Relaxed structures from a DFT study of a free-standing (101) film of 6 cation layers cut from tetragonal (P42/nmc) ZrO2; indexed on a 3.6 × 3.6 × 5.2 Å cell, with 2 H2O taken up on each face, doped with 1 Sr for Zr and 1 O vacancy per 45 Å² cell

They can include metastable forms, forms that only their symmetry keeps from distorting, and reference structures, such as a clean host or a free molecule. Many lattices were held, and may come from another functional. Learned potentials proposed many of the starting structures, and made any amorphous part.

A film (8 H, 51 O, 1 Sr and 23 Zr atoms), relaxed in r2SCAN+rVV10:
83
Lattice="7.1895 0 0 3.5947 6.3247 0 0 0 34.2" pbc="T T F"
H 1.799 2.381 7.012
H 5.392 2.38 7.013
O 1.81 1.498 7.391
O 5.404 1.498 7.392
H 3.604 0.153 7.632
H 7.198 0.152 7.632
O 3.604 6.27 8.577
O 7.197 6.27 8.577
O 5.399 3.685 8.993
O 8.994 3.685 8.992
Zr 1.806 1.394 9.395
Zr 5.4 1.394 9.396
Zr 3.601 4.439 9.681
Zr 7.196 4.44 9.679
O 3.602 2.186 10.1
O 7.198 2.187 10.101
O 5.401 5.87 10.466
O 8.997 5.869 10.466
O 3.604 4.36 11.679
O 7.199 4.361 11.677
O 1.805 1.668 12.02
O 5.401 1.668 12.018
Zr 5.4 5.713 12.529
Zr 8.994 5.713 12.529
Zr 3.603 2.476 12.613
Zr 7.198 2.478 12.607
O 3.603 0.205 13.144
O 7.197 0.204 13.154
O 5.402 3.841 13.469
O 8.995 3.841 13.469
O 3.604 2.355 14.655
O 7.199 2.357 14.65
O 5.402 5.978 14.962
O 8.994 5.978 14.961
Zr 5.404 3.672 15.525
Zr 8.993 3.672 15.525
Zr 3.604 0.48 15.57
Zr 7.198 0.483 15.56
O 3.603 4.521 16.116
O 7.198 4.51 16.134
O 1.802 1.799 16.441
O 5.406 1.799 16.44
O 3.608 0.329 17.616
O 7.196 0.336 17.632
O 5.389 3.94 17.922
O 9.006 3.942 17.925
Zr 1.8 1.639 18.502
Zr 5.405 1.636 18.502
Zr 3.604 4.786 18.499
Zr 7.196 4.775 18.55
O 7.197 2.508 19.048
O 3.603 2.461 19.139
O 5.44 6.087 19.405
O 8.958 6.084 19.415
O 3.618 4.652 20.534
O 7.185 4.605 20.634
O 1.765 1.889 20.884
O 5.441 1.896 20.89
Zr 3.603 2.756 21.439
Zr 7.201 2.735 21.549
Zr 5.391 5.934 21.455
Zr 9.002 5.944 21.466
O 3.601 0.495 22.025
O 7.199 0.417 22.145
O 9.12 4.038 22.318
O 5.27 4.04 22.352
O 3.58 2.571 23.564
O 7.21 2.796 23.571
O 8.745 5.947 24.018
O 5.658 5.952 24.058
Zr 5.377 3.911 24.396
Zr 9.031 3.904 24.364
Zr 3.611 0.788 24.542
Sr 7.196 0.663 24.802
O 3.605 4.542 25.235
O 1.974 2.071 25.595
O 5.248 2.072 25.553
O 7.222 4.202 25.599
H 7.271 5.005 26.182
H 4.993 1.971 26.476
H 2.217 2.286 26.499
O 3.718 0.248 26.621
H 2.946 0.285 27.188

A film (8 H, 51 O, 1 Sr and 23 Zr atoms), relaxed in r2SCAN+rVV10:
83
Lattice="7.1895 0 0 3.5947 6.3247 0 0 0 34" pbc="T T F"
H 1.817 2.454 7.019
H 5.411 2.455 7.021
O 1.814 1.572 7.4
O 5.408 1.572 7.4
H 3.608 0.23 7.642
H 7.2 0.23 7.641
O 0.015 0.022 8.585
O 3.612 0.022 8.586
O 5.404 3.76 9.001
O 9 3.76 9
Zr 1.81 1.47 9.404
Zr 5.405 1.468 9.405
Zr 3.606 4.516 9.687
Zr 7.202 4.515 9.688
O 3.608 2.262 10.112
O 7.202 2.262 10.11
O 5.407 5.943 10.471
O 9.002 5.943 10.475
O 3.61 4.437 11.686
O 7.204 4.435 11.686
O 1.812 1.741 12.021
O 5.405 1.739 12.025
Zr 5.406 5.784 12.533
Zr 9.002 5.785 12.543
Zr 7.202 2.549 12.615
Zr 3.608 2.551 12.608
O 3.606 0.278 13.16
O 7.207 0.28 13.151
O 5.41 3.913 13.471
O 9.001 3.908 13.472
O 3.619 2.432 14.652
O 7.198 2.429 14.659
O 5.404 6.036 14.965
O 9.002 6.053 14.955
Zr 5.404 3.743 15.53
Zr 9 3.729 15.528
Zr 3.603 0.557 15.552
Zr 7.208 0.552 15.57
O 3.599 4.581 16.134
O 7.213 4.591 16.13
O 1.819 1.871 16.434
O 5.403 1.854 16.436
O 3.565 0.407 17.621
O 7.247 0.403 17.619
O 5.417 4.014 17.891
O 8.991 3.972 17.933
Zr 1.827 1.688 18.529
Zr 5.4 1.701 18.484
Zr 3.603 4.835 18.518
Zr 7.208 4.855 18.485
O 7.178 2.541 19.129
O 3.644 2.563 19.076
O 9.005 6.151 19.33
O 5.391 6.104 19.422
O 3.497 4.674 20.582
O 7.266 4.714 20.572
O 1.848 1.988 20.815
O 5.393 1.864 20.932
Zr 7.209 2.805 21.404
Zr 9.029 5.951 21.41
Zr 5.441 5.907 21.47
Zr 3.625 2.797 21.586
O 3.588 0.486 22.127
O 7.29 0.529 22.05
O 8.985 4.029 22.336
O 5.335 4.057 22.256
O 7.225 2.67 23.504
O 9.113 6.162 23.608
O 3.451 2.589 23.753
O 5.41 6.259 23.98
Zr 7.242 0.803 24.263
Zr 3.764 0.552 24.427
Zr 8.9 3.853 24.357
Sr 5.389 3.881 24.731
O 7.488 4.959 25.216
O 5.578 1.492 25.513
O 3.284 4.964 25.535
O 8.393 2.18 25.605
H 1.938 1.758 26.143
H 5.221 1.4 26.406
H 10.092 5.194 26.388
O 3.261 1.004 26.478
H 3.132 0.197 26.981

A film (8 H, 51 O, 1 Sr and 23 Zr atoms), relaxed in r2SCAN+rVV10:
83
Lattice="7.1895 0 0 3.5947 6.3247 0 0 0 34" pbc="T T F"
H 5.428 2.374 7.032
H 1.833 2.453 7.024
O 5.428 1.507 7.444
O 1.83 1.559 7.375
H 3.684 0.188 7.653
H 7.177 0.188 7.654
O 3.662 6.304 8.594
O 7.194 6.304 8.594
O 5.432 3.714 9.031
O 9.023 3.73 8.996
Zr 1.836 1.425 9.373
Zr 5.431 1.439 9.456
Zr 3.631 4.475 9.7
Zr 7.229 4.478 9.7
O 3.618 2.224 10.115
O 7.244 2.221 10.128
O 5.428 5.913 10.489
O 9.024 5.901 10.483
O 3.625 4.398 11.699
O 7.228 4.4 11.699
O 5.427 1.719 12.014
O 1.843 1.694 12.069
Zr 5.433 5.768 12.55
Zr 3.631 2.52 12.64
Zr 7.234 2.513 12.623
Zr 9.033 5.734 12.55
O 3.653 0.237 13.185
O 7.219 0.248 13.16
O 5.422 3.879 13.479
O 9.019 3.88 13.496
O 3.596 2.396 14.68
O 7.23 2.391 14.667
O 9.055 5.981 14.987
O 5.423 6.053 14.97
Zr 5.463 3.687 15.517
Zr 3.661 0.503 15.565
Zr 7.226 0.532 15.598
Zr 9.038 3.729 15.576
O 7.215 4.575 16.091
O 3.692 4.541 16.18
O 5.418 1.81 16.401
O 1.782 1.854 16.507
O 3.677 0.368 17.626
O 7.095 0.36 17.688
O 5.511 3.84 17.913
O 9.023 4.21 17.9
Zr 1.86 1.491 18.527
Zr 5.458 1.714 18.492
Zr 3.739 4.742 18.478
Zr 7.239 4.84 18.603
O 3.574 2.552 19.036
O 7.337 2.512 19.131
O 5.41 5.93 19.229
O 5.173 0.08 19.698
O 3.374 4.651 20.572
O 7.328 4.623 20.716
O 1.89 1.693 20.778
O 5.446 2.541 20.782
Zr 7.38 2.631 21.359
Zr 3.562 2.703 21.362
Sr 5.362 5.69 21.646
Zr 8.989 5.759 21.586
O 6.988 0.693 22.187
O 8.98 3.758 22.367
O 3.829 0.652 22.499
O 4.293 3.576 23.079
O 6.985 2.86 23.622
O 9.241 5.806 23.977
O 5.191 5.814 24.195
Zr 7.158 0.884 24.335
Zr 8.893 3.827 24.417
O 2.071 1.876 24.55
Zr 3.624 0.43 24.584
Zr 5.339 3.768 24.689
O 5.17 1.73 25.196
O 7.25 4.736 25.302
O 3.431 4.036 25.796
H 3.473 4.935 26.197
O 0.242 0.422 26.389
H 1.927 0.634 26.785
O 2.919 0.74 26.81
H 3.061 1.688 26.941
H 6.75 0.765 26.976

A film (8 H, 51 O, 1 Sr and 23 Zr atoms), relaxed in r2SCAN+rVV10:
83
Lattice="7.1895 0 0 3.5947 6.3247 0 0 0 34.1" pbc="T T F"
H 4.602 1.92 7.007
H 1.831 2.547 6.978
O 1.883 1.615 7.211
H 7.156 0.168 7.556
O 5.085 1.31 7.571
H 3.777 0.134 7.818
O 6.755 6.006 8.439
O 0.09 0.066 8.509
O 9.171 3.688 8.827
Zr 1.892 1.357 9.207
O 5.454 3.667 9.172
Zr 5.56 1.528 9.533
Zr 7.418 4.413 9.577
Zr 3.683 4.536 9.679
O 7.413 2.282 10.089
O 3.619 1.993 10.164
O 8.966 5.887 10.225
O 5.032 6.006 10.62
O 3.204 4.203 11.588
O 7.243 4.528 11.57
O 5.576 1.617 11.867
Zr 9.033 5.734 12.328
O 1.804 1.721 12.356
Zr 3.764 2.439 12.578
Zr 7.247 2.707 12.637
Zr 5.436 5.872 12.646
O 5.334 3.842 13.122
O 3.782 0.278 13.239
O 7.061 0.01 13.387
O 8.686 4.163 13.622
O 3.442 2.426 14.638
O 7.24 2.362 14.66
O 5.446 6.07 14.864
Zr 8.945 3.617 15.54
Sr 5.362 3.711 15.52
Zr 7.315 0.536 15.668
Zr 3.468 0.594 15.729
O 3.233 4.873 16.046
O 7.486 4.874 16.174
O 5.389 1.327 16.386
O 1.783 1.743 16.494
O 7.364 0.335 17.773
O 3.416 0.387 17.8
O 5.371 3.9 17.953
O 8.99 3.798 18.101
Zr 5.38 1.592 18.501
Zr 3.583 4.758 18.636
Zr 7.185 4.758 18.587
Zr 1.784 1.603 18.68
O 3.66 2.445 19.232
O 7.105 2.449 19.189
O 8.982 6.067 19.406
O 5.387 5.989 19.562
O 3.51 4.582 20.675
O 7.271 4.568 20.653
O 1.773 1.892 20.935
O 5.399 1.822 21.042
Zr 8.971 5.919 21.502
Zr 3.599 2.678 21.595
Zr 7.169 2.708 21.589
Zr 5.376 5.923 21.57
O 3.57 0.42 22.079
O 7.188 0.395 22.166
O 5.386 4.025 22.422
O 8.979 4.032 22.473
O 3.609 2.517 23.662
O 7.166 2.538 23.664
O 5.403 6.198 24.025
O 8.954 6.21 24.027
Zr 5.381 3.942 24.445
Zr 8.97 3.959 24.457
Zr 7.177 0.668 24.674
Zr 3.586 0.684 24.782
O 3.588 4.717 25.111
O 7.172 4.697 25.162
O 1.823 2.119 25.544
O 5.348 2.128 25.563
H 1.718 1.902 26.481
H 5.457 1.915 26.5
O 7.183 0.601 26.689
O 3.589 0.543 26.778
H 7.167 5.972 27.122
H 3.594 6.062 27.107

A film (8 H, 51 O, 1 Sr and 23 Zr atoms), relaxed in r2SCAN+rVV10:
83
Lattice="7.1895 0 0 3.5947 6.3247 0 0 0 34.1" pbc="T T F"
H 1.808 2.403 6.99
H 5.409 2.493 6.986
O 5.406 1.596 7.329
O 1.817 1.54 7.408
H 3.541 0.229 7.612
H 7.286 0.236 7.611
O 7.179 0.019 8.548
O 3.64 0.018 8.55
O 9.006 3.741 8.978
O 5.411 3.767 8.957
Zr 5.41 1.454 9.326
Zr 1.817 1.475 9.423
Zr 3.607 4.514 9.645
Zr 7.215 4.515 9.658
O 3.635 2.258 10.092
O 7.188 2.26 10.077
O 5.414 5.922 10.437
O 9.002 5.949 10.433
O 3.564 4.44 11.641
O 7.259 4.436 11.662
O 1.815 1.753 11.94
O 5.418 1.68 12.024
Zr 5.41 5.767 12.491
Zr 9.015 5.775 12.523
Zr 3.63 2.545 12.565
Zr 7.2 2.536 12.565
O 3.579 0.287 13.118
O 7.25 0.257 13.167
O 5.381 3.897 13.35
O 9.041 3.858 13.466
O 7.078 2.424 14.58
O 3.749 2.418 14.65
O 8.989 6.08 14.861
O 5.444 5.896 14.959
Zr 5.426 3.691 15.447
Zr 3.584 0.521 15.482
Zr 9.048 3.676 15.502
Zr 7.209 0.52 15.559
O 7.277 4.538 16.143
O 3.589 4.616 16.059
O 1.752 1.768 16.182
O 5.58 1.81 16.476
O 3.738 0.407 17.541
O 5.402 3.973 17.674
O 7.095 0.292 17.824
O 9.088 3.98 17.909
Zr 7.237 4.791 18.312
Zr 5.422 1.581 18.478
Zr 3.719 4.687 18.52
Sr 1.823 1.61 18.578
O 3.88 2.638 19.315
O 6.971 2.844 19.502
O 5.695 5.622 19.591
O 8.609 6.025 19.584
O 3.488 4.748 20.692
O 1.883 1.744 21.059
O 5.292 1.717 21.269
Zr 3.589 2.822 21.446
Zr 5.34 5.939 21.529
Zr 7.177 2.518 21.649
Zr 9.042 5.964 21.56
O 7.216 0.494 22.133
O 5.497 3.999 22.307
O 8.744 3.985 22.285
O 7.158 6.292 22.269
O 3.489 2.469 23.514
O 7.12 2.49 23.73
O 5.303 6.146 24.046
O 9.068 6.13 23.971
Zr 5.418 3.901 24.371
Zr 8.958 3.864 24.361
Zr 3.613 0.57 24.484
Zr 7.179 0.643 24.88
O 7.183 4.711 25.026
O 3.576 4.555 25.094
O 5.371 2.07 25.491
O 1.59 2.156 25.575
H 2.083 1.847 26.359
H 5.04 1.871 26.381
O 3.485 0.655 26.53
O 7.103 0.365 26.836
H 3.47 5.771 27.114
H 6.967 6.19 27.062

A film (8 H, 51 O, 1 Sr and 23 Zr atoms), relaxed in r2SCAN+rVV10:
83
Lattice="7.1895 0 0 3.5947 6.3247 0 0 0 34.1" pbc="T T F"
H 5.639 2.216 7.036
H 1.927 2.653 6.987
O 1.884 1.733 7.261
O 5.512 1.432 7.573
H 3.95 0.22 7.718
H 6.904 0.246 7.746
O 3.814 6.256 8.52
O 3.619 0.025 8.609
O 9.007 3.864 9.006
O 5.399 3.705 9.074
Zr 1.807 1.45 9.216
Zr 5.37 1.524 9.619
Zr 7.164 4.517 9.729
Zr 3.625 4.554 9.739
O 3.512 2.289 10.13
O 7.28 2.269 10.054
O 5.467 5.928 10.371
O 9.097 5.95 10.586
O 5.425 2.128 11.832
O 3.838 4.433 11.815
O 7.089 4.417 11.794
O 1.771 1.598 11.969
Zr 3.54 2.454 12.541
Zr 5.407 5.9 12.451
Zr 7.242 2.477 12.573
Zr 8.994 5.594 12.656
O 3.697 0.376 12.83
O 7.104 0.348 13.043
O 9.095 3.668 13.411
O 3.974 2.39 14.516
O 6.888 2.794 14.511
O 5.611 5.571 14.598
O 8.701 5.778 14.786
Sr 7.163 0.481 15.524
Zr 3.564 0.509 15.623
Zr 8.861 3.728 15.581
Zr 5.344 3.624 15.788
O 3.492 4.436 16.192
O 1.891 1.799 16.276
O 7.178 4.443 16.427
O 5.247 1.683 16.56
O 3.403 0.28 17.626
O 7.234 0.322 17.92
O 8.99 3.797 18.041
O 5.302 3.877 17.957
Zr 1.775 1.569 18.543
Zr 5.401 1.569 18.618
Zr 3.531 4.738 18.599
Zr 7.153 4.723 18.654
O 7.134 2.518 19.143
O 3.591 2.335 19.24
O 8.829 5.996 19.448
O 5.501 5.988 19.521
O 3.536 4.556 20.634
O 7.2 4.516 20.751
O 1.732 1.832 20.93
O 5.404 1.801 20.982
Zr 5.375 5.877 21.536
Zr 8.946 5.867 21.534
Zr 3.563 2.638 21.577
Zr 7.168 2.647 21.609
O 3.563 0.41 22.073
O 7.167 0.336 22.161
O 5.319 3.977 22.437
O 9.014 3.972 22.459
O 3.578 2.463 23.667
O 7.165 2.493 23.663
O 5.386 6.153 24.021
O 8.938 6.155 24.005
Zr 5.356 3.898 24.441
Zr 8.964 3.898 24.455
Zr 7.16 0.614 24.673
Zr 3.568 0.635 24.774
O 7.161 4.646 25.144
O 3.567 4.672 25.12
O 5.342 2.07 25.548
O 1.804 2.069 25.552
H 1.694 1.851 26.488
H 5.443 1.859 26.486
O 7.165 0.547 26.687
O 3.58 0.492 26.771
H 7.163 5.92 27.113
H 3.573 6.008 27.105
